Compound & System & Functional & Remark & Cu 2p3/2 binding energy (referenced to the Fermi level, calibrated to one measured line) [eV] & EB(Cu 2p3/2) − EB(substrate Cu 2p3/2) [eV] \\
\hline
uncovered (111) face of copper & surface Cu atom (bonded to 9 Cu, and to N of the adsorbate; 0.1 Å above the adsorbate-free surface's top heavy atom; one of 2 alike) beside intact adsorbed Me2NNH2, θ = 1.14 nm⁻² & RPBE ΔSCF on r2SCAN+rVV10 geometries & its lab check passed, but had no case like this & 932.50 & -0.31 \\